First-principles data

Calculations on Co₂TaSi₂ (I4/mmm, tetragonal) with LDA yield a formation energy per atom of -0.59 eV/atom.